DFT results

4-layer WSe2 with AbA BcB CbC BcB stacking, site order: bottom to top, uppercase = anion / r²SCAN+rVV10 (remark: not checked against measurements) / share of the conduction band minimum on layer 1 from the bottom: 14 % / share of the conduction band minimum on layer 2 from the bottom: 32 % / share of the conduction band minimum on layer 3 from the bottom: 38 % / share of the conduction band minimum on layer 4 from the bottom: 16 %
hydroxylated monoclinic HfO2(-111), with 2.3 terminal OH and 2.3 bridging OH per nm², band of the O-H stretch of hydrogen-bonded OH bonded to two Hf (one mode per cell) at the reacting site after the step O-H* + SiMe3Cl → O-SiMe3* + HCl, 1.3 nm² cell / r²SCAN+rVV10 (remark: not checked against measurements; the product may have lower forms) / infrared intensity (per cell, field normal to the surface): 45 km/mol
F adatom on a bare RuO2(110) slab, coverage of 0.85 nm⁻² / RPBE (remark: the slab's magnetism is unchecked) / shortest bond from adsorbate F to surface Ru: 1.91 Å
diamond cubic Si in Fd-3m, Co on Si's site, charge -2, spin 3/2, about Td symmetry, nucleus: Si with 4 Si at 2.36 Å, 5.44 Å from the atom with the most spin, mean of 6 alike / HSE06 (remark: sensitive to the k-mesh; the isotropic part lacks core polarization) / principal ²⁹Si hyperfine value (smallest in size): -0.21 MHz / principal ²⁹Si hyperfine value (middle in size): -0.25 MHz / principal ²⁹Si hyperfine value (largest in size): -0.50 MHz
gaseous PCl2(NEtMe)⁺, doublet, cation of: dichloro(ethylmethylamino)phosphine / ωB97X-D3(BJ) (remark: the ion is at best metastable) / zero-point energy: 3.163 eV
Ru(0001) (clean surface), C atom (bonded to H and 2 C, and to Ru of the surface; one of 2 alike) of intact adsorbed thiophene, surface coverage 0.99 nm⁻² / RPBE ΔSCF on r²SCAN+rVV10 geometries (remark: not checked against measurements; at best metastable, as a reacted form is lower) / core-level C 1s binding-energy shift (relative to C bonded to H and 2 C in gaseous thiophene, after adding the adsorbate-free surface's work function): -1.07 eV
the aqueous cleavage of the Si-O bond of SiF3-OSi(NH2)3 (a cluster model of silicon oxynitride) by HF, 3 further explicit waters, etchant at 1 mol/L, associative path / PBE0-D3(BJ)/SMD//B3LYP-D4 (remark: this method missed its lab check) / Gibbs energy of the reactant complex relative to the separated reactants (25 °C): 7.5 kJ/mol / Gibbs energy of the first intermediate relative to the separated reactants (adduct, 25 °C): -14.1 kJ/mol / Gibbs energy of the second transition state relative to the separated reactants (2 H transfers, 25 °C): -8.7 kJ/mol / Gibbs energy of the second intermediate relative to the separated reactants (adduct, 25 °C): -29.3 kJ/mol / Gibbs energy of the third transition state relative to the separated reactants (Si-F forms and H transfer, 25 °C): 13.0 kJ/mol / Gibbs energy of the third intermediate relative to the separated reactants (adduct, 25 °C): -18.2 kJ/mol
sandwich of m-phase HfO2(010) between tungsten (110) slabs (oxygen content raised by 5.6 atoms per nm²), Al on Hf's site (3.0 Å into the monoclinic HfO2(010) from the electrode's outer plane; nearest its centre are Al at 0.0 Å, O at 1.9 Å and O at 1.9 Å) in a stack / PBEsol on r²SCAN geometries (remark: atoms' shifts narrowly missed their lab check; one small model of the interface) / initial-state Hf 4f binding-energy shift caused by the defect (one atom 3.3 Å from the defect's centre, the lower in value of 2 sorts there): -0.10 eV / initial-state Hf 4f binding-energy shift caused by the defect (one atom 3.3 Å from the defect's centre, the higher in value of 2 sorts there): 0.02 eV / initial-state W 4f binding-energy shift caused by the defect (one atom 3.3 Å from the defect's centre): 0.03 eV / initial-state W 4f binding-energy shift caused by the defect (one atom 3.4 Å from the defect's centre): 0.03 eV / initial-state W 4f binding-energy shift caused by the defect (one atom 3.5 Å from the defect's centre): -0.01 eV / initial-state O 1s binding-energy shift caused by the defect (one atom 3.5 Å from the defect's centre): -0.02 eV